With r2SCAN+D4, we obtain for Cd2ZnO3 in Cc, monoclinic (remark: doubtful: it includes the strain energy of another functional's geometry) a ΔHf of -1.34 eV per atom. Calculations on TaCoSi in F-43m, cubic with PET-OMat-S (machine-learned potential) yield a ΔHf of -0.60 eV per atom. Calculations on Ba3SrTa2S9 in P-3m1, trigonal with MACE-MPA-0 (machine-learned potential) yield a ΔHf of -1.53 eV per atom. Calculations on HgZn3Se3Te in P3m1 with DFT-r2SCAN yield a ΔHf of -0.59 eV per atom. With rMS-RPBEl, we obtain for NbNi2 in P6/mmm, hexagonal a ΔHf of -0.15 eV per atom. With DFT-r2SCAN, we obtain for Cs3Li3As2 in R-3m, rhombohedral a ΔHf of -0.63 eV per atom. Calculations on HgSc4As4S in R3m, rhombohedral with r2SCAN+D3(BJ) yield a ΔHf of -0.96 eV per atom. With DFT-r2SCAN, we obtain for Rb4HIBr2 in P2/m, monoclinic a ΔHf of -1.53 eV per atom. With mBEEF, we obtain for Ti6PdIn in Pm-3, cubic a ΔHf of -0.30 eV per atom. With rVV10, we obtain for MnCoS2 in P-4m2, tetragonal a ΔHf of -0.59 eV per atom. Calculations on Zr2GeC in R-3m, rhombohedral with PET-MAD-S 1.6 (machine-learned potential) yield a ΔHf of -0.92 eV per atom. With DFT (LDA), we obtain for CsK3AuCl3 in Pm-3m, cubic a ΔHf of -1.56 eV per atom. Calculations on CdLaCuGa2 in I-4m2, tetragonal with MACE-MPA-0 (machine-learned potential) yield a ΔHf of -0.42 eV per atom. Calculations on Au2InSn7 in P1 with DFT-r2SCAN yield a ΔHf of 0.00 eV per atom. With DFT-PBEsol, we obtain for Ga2BSb3 in Imm2, orthorhombic a ΔHf of 0.12 eV per atom. Calculations on Ir3CuAl4 in P4/mmm, tetragonal with optPBE-vdW yield a ΔHf of -0.77 eV per atom. Calculations on LiCuAl2Se4 in I-42m with MS2 (remark: doubtful: it includes the strain energy of another functional's geometry) yield a ΔHf of -0.89 eV per atom. With DFT-r2SCAN, we obtain for HfSn3Zr4P2 in Fmmm, orthorhombic a ΔHf of 0.17 eV per atom. Calculations on InGa2P3 in Pmm2, orthorhombic with PET-MAD-S 1.6 (machine-learned potential) yield a ΔHf of -0.45 eV per atom. Calculations on Hf3NbC4 in Pmmm, orthorhombic with r2SCAN-L yield a ΔHf of -1.02 eV per atom. Calculations on Ti2GeSi3 in P4/mmm, tetragonal with SCAN yield a ΔHf of -0.30 eV per atom. With RPA@PBEsol, we obtain for MnRuPdAl in F-43m (remark: not the ground state; doubtful: it includes the strain energy of another functional's geometry) a ΔHf of -0.52 eV per atom. Calculations on Ru3Pd3Ge2Si in P-6, hexagonal with DFT-HSE06 (remark: doubtful: it includes the strain energy of another functional's geometry) yield a ΔHf of -0.33 eV per atom. With DFT-PBEsol, we obtain for Sr2Pb in Fm-3m, cubic a ΔHf of -0.52 eV per atom.